DFT results

crystal  symmetry  functional  net magnetization [μ_B/atom]
NaC₆  #194  r²SCAN  0.00